DFT results

Compound, Space group, Case, Functional, Remark, Result
"Sr and Si co-doped wurtzite AlN (12.5% and 12.5% of cation sites, respectively)", -, "stress-free, one quasi-random Al36Sr6Si6N48 cell", r2SCAN+rVV10, -, effective coordination number of Al 3.8; mean bond length of Al 1.898 Å; effective coordination number of Si 3.9; mean bond length of Si 1.784 Å; effective coordination number of Sr 4.2; mean bond length of Sr 2.367 Å
otherwise H-saturated Si(001)(2×1), -, "reaction SiHCl3(g) → SiHCl2* + Cl* (dissociative adsorption) at the two atoms of one dimer (bare Ge and bare Ge), 2.36 nm² cell", transition-state theory on r2SCAN+rVV10, this method missed its lab check on barriers, "log10 of the rate of crossing the barrier in s⁻¹ (from the gas at 1 Torr, per free site, 400 °C) 0.7; log10 of the rate of crossing the barrier in s⁻¹ (from the gas at 1 Torr, per free site, 600 °C) 0.8; log10 of the rate of crossing the barrier in s⁻¹ (from the gas at 1 Torr, per free site, 800 °C) 1.0; log10 of the rate of crossing the barrier in s⁻¹ (from the gas at 1 Torr, per free site, 1000 °C) 1.1; log10 of the rate constant of crossing the barrier in s⁻¹ (from the adsorbed state, 400 °C) 9.0; log10 of the rate constant of crossing the barrier in s⁻¹ (from the adsorbed state, 600 °C) 9.6"
gaseous HfCl4(AsH3), -, name: (arsine)tetrachlorohafnium, ωB97X-D3(BJ), -, zero-point energy 0.813 eV
non-crystalline SiO2 with 4.1 surface OH groups per square nanometer, -, "MoO2Cl2 adsorbed on a full inhibitor layer of HCOOH (bound by HCOOH + OH* → CHO2* + H2O; 4.1 per nm²), 1.45 nm² cell, gas at 10 Pa", transition-state theory on optB88-vdW//r2SCAN+rVV10, not checked against measurements; one patch of a glass that a learned potential made; the slab has a lower form; with estimated vibrations, "log10 of the equilibrium fractional coverage by the intact molecule, ignoring reactions (400 °C) -6.0"
Sn impurity at the (11-22) symmetric tilt boundary with [1-100] tilt axis in hexagonal close-packed Ru, -, "substituting on the most open Ru site, one solute atom per 0.95 nm²", r2SCAN meta-GGA, this method missed its lab check, segregation energy from a substitutional site in bulk Ru (negative if bound) -0.56 eV
AlN, -, "O_N, charge +1, atom: N with 4 Al at 1.87 to 1.91 Å, 3.1 Å from the defect", PBEsol ΔSCF on r2SCAN geometries, such values missed their lab check, core-level N 1s binding-energy shift (relative to the perfect crystal) 0.59 eV
clean tungsten (110) surface, -, "reaction Mo(CO)6 → Mo(CO)6* (between the inhibitors) at a full inhibitor layer of isopropanol (bound by iPrOH → C3H7O* + ½ H2; 4.0 per nm²), less one molecule per cell,, 1.48 nm² cell, gas at 10 Pa", transition-state theory on r2SCAN+rVV10, "not checked against measurements; from a constrained structure, not a true saddle; the inhibitors move aside, over an unknown barrier; the top may be a constrained point on the way into the layer; with estimated vibrations", "log10 of the net rate per site in s⁻¹, ignoring competing reactions (150 °C) -5.5; log10 of the net rate per site in s⁻¹, ignoring competing reactions (250 °C) -4.9; log10 of the net rate per site in s⁻¹, ignoring competing reactions (350 °C) -4.4"
non-crystalline In–Ga–Zn oxide with [In]:[Ga]:[Zn] = 1:3:2, -, "O atom (bonded to 2 Ga and 1 Zn; 3.65 Å from the defect) at interstitial H (charge -1; as a hydroxyl; nearest metals Ga at 2.4 Å, Ga at 2.5 Å, Ga at 2.5 Å, Ga at 2.7 Å and In at 3.3 Å)", HSE06 on r2SCAN geometries, "such values missed their lab check; a learned potential made the glass; it may ionize in a larger cell; metals trap two of the electrons, and in HSE06 such forms are almost never as stable as charge +1", quadrupole coupling C_Q of ¹⁷O 3.92 MHz
non-crystalline In–Ga–Zn oxide with [In]:[Ga]:[Zn] = 2:1:2, -, "In atom (neighbours O at 2.06, 2.17, 2.22 and 2.34 Å; H at 1.93 and 1.94 Å; nearest metal In at 2.88 Å; 1.93 Å from the defect) at an O vacancy holding two H (charge 0; as two H on metals; the missing O was bonded to 2 In and 2 Zn; nearest metals In at 2.2 Å, In at 2.2 Å, Zn at 2.6 Å, Zn at 3.1 Å and In at 3.7 Å)", r2SCAN meta-GGA, not checked against measurements; a learned potential made the glass; with the core hole its sign may differ, initial-state In 1s binding-energy shift (relative to its element's mean in the defect-free film) -0.09 eV; initial-state In 1s binding-energy shift (relative to the same atom without the defect) -0.36 eV
wz-AlN with a cation-site Gd concentration of 8.33%, -, "(0001) film at +3% biaxial strain, one quasi-random Al44Gd4N48 cell, uniform polarization reversal through the layered hexagonal structure", r2SCAN+rVV10, 4f levels left out, volume per cation site (at the transition state) 20.25 Å³; c/a ratio (at the transition state) 1.345; calculated band gap (at the transition state) 2.91 eV
SiC, P6_3mc, "single Shockley fault with Zhdanov notation (3,1) on (0001), 4H polytype, Zhdanov numbers counted towards the Si face, with 10×10²⁰ free electrons per cm³", LDA on r2SCAN geometries, not checked against measurements, fault energy -34.0 mJ/m²
bare Rh(111), -, "C atom (bonded to 3 H and Al) of intact adsorbed AlMe2Cl, coverage 1.01 per nm²", PBEsol ΔSCF on r2SCAN+rVV10 geometries, "its lab check passed, but had no case like this; partly dissociated, with a bond stretched by over 18%; at best metastable, as a reacted form is lower", "core-level C 1s binding energy (from the Fermi level, calibrated to one measured line) 283.03 eV"
a Si dangling bond (backed by three C) near the interface of SiO2 on the polar faces of 4H-SiC (model 3), -, "0.7 Å into the 4H-SiC from interface 1, the Si face, (0001), of 4H-SiC against SiO2", TASK, one site in one model; the same calculation in HSE06 failed its lab check, effective correlation energy U (charge 0) 1.44 eV
the reaction CHCHCHCHCHC* → CHCHCCHCHC* + H* on Si-terminated C49-TiSi2(021) (axes a < c < b), -, -, harmonic transition-state theory on RPBE//rev-vdW-DF2, "the surface itself rearranges; the barrier may be far too high, as the path may not begin at the reactant's lowest pose", "log10 of the backward rate constant in s⁻¹ (300 °C, per site at unit coverages) 4.3"
gas-phase dissociative electron attachment e⁻ + Rh(MeCp) → Rh⁻ + MeCp, -, -, r2SCAN-D4//ωB97X-D3(BJ), not checked against measurements; an atom's spin-orbit lowering may be too small, thermochemical threshold energy at 0 K 2.01 eV
Y adatom on a freestanding 2H-MoTe2 monolayer, -, -, r2SCAN+rVV10 + spin-orbit coupling, such values missed their lab check, transition level above valence band (0/-1) 1.25 eV; transition level below conduction band (0/-1) -0.21 eV; transition level relative to the vacuum level (0/-1) -3.70 eV